Calculated properties

When hexagonal Au2 Bi2 In1 in P6$_3$/mmc (P = 8 GPa) is calculated with r²SCAN, the density of states within about 0.2 eV of the Fermi level is 0.312 states/eV per atom.